Computed values

* CsCl-type LaSb in Pm-3m: DFT-HSE06 formation energy -1.19 eV per atom; vs lab value: LaSb (NaCl type, Fm-3m): formation enthalpy -70.8 kcal/mol, or -1.54 eV/atom
* infinite-layer SrCuO2 in P4/mmm: DFT-r2SCAN elastic constant C13 48.33 GPa, elastic constant C33 180.5 GPa, elastic constant C44 55.31 GPa, Poisson's ratio (Hill average) 0.253, longitudinal speed of sound in a polycrystal 6.211 km/s, transverse speed of sound in a polycrystal 3.574 km/s
* C12H24N2S2 in No. 2, under an applied pressure of 4.5 GPa: HISS computed smallest direct gap 3.183 eV
* NbAg2 in No. 71, same cell size and shape as NbPt2: MACE-MPA-0 (machine-learned potential) bulk modulus 201 GPa
* MgAl2N in P63/mmc: DFT-r2SCAN (remark: doubtful) density of states within about 0.2 eV of the Fermi level 0.217 states/eV per atom
* Li6TaBiO8 in No. 42, -1% axial strain in the [010] direction: M06-HF computed band gap 10.08 eV
* stannite-type Cu2MnSnS4: DFT-PBEsol formation energy -0.41 eV per atom
* Nb4Ir3Pt in No. 10, under an applied pressure of 2.5 GPa: SG4 density of states within about 0.2 eV of the Fermi level 0.786 states/eV per atom